Calculated properties

When the L1_2-type compound Ru3Ta at a richness in tantalum of 0.8 is calculated with PBE, the γ_avg is 2.44 J/m2 and the averaged surface stress is 2.11 N/m.

When YAg (B2) at Ag richness 1 is calculated with PBE, the γ_avg is 1.01 J/m2.

We ran PBE (five facets) on HfOs (B2) at Os richness 0.1 and found that its γ_avg is 1.86 J/m2, its percentage of {100} facets is 26.9 % and its average WF is 3.51 eV.

We ran PBE on TiRu (B2) at Ru richness 0.02 and found that its γ_avg is 1.87 J/m2 and its workfunction spread is 134 meV.

When ZrN (B1) at N richness 0.5 is calculated with PBE (five facets), the γ_avg is 1.37 J/m2 and the averaged surface stress is 3.48 N/m.